gas-phase ligand exchange Mo((CH3)3CN)2Cl2 + Si2H6 → MoH((CH3)3CN)2Cl + SiH3SiH2Cl; ωB97X-D3(BJ); d(Mo–H) of the new bond in the first product: 1.70 Å; Mayer bond order of the new Mo-H bond in the first product: 0.88; q_Hirshfeld(Mo) in product 1: 0.64 e; Si-Cl distance (new bond, second product): 2.06 Å; Mayer's bond order for the new silicon-chlorine bond in the second-listed product: 1.11; Hirshfeld charge q(Si) at the reaction site of product 2: 0.25 e
gas-phase abstraction MoHCp(CO)3 + CH3 → MoCp(CO)3 + CH4; ωB97X-D3(BJ); internuclear separation of the reacting Mo–H bond in the first reactant: 1.70 Å; BO_Mayer(Mo–H) of the reacting bond in reactant 1: 0.72; Hirshfeld charge q_Mo in reactant 1: 0.30 e